Simulation summary

* Cu3ZrZn2 in P-3m1: SevenNet-0 (machine-learned potential) (remark: doubtful: the cell and its end members may not have kept one structure) enthalpy of mixing ΔH_mix from the Pm-3m end members CuZr and CuZn -75.82 meV atom⁻¹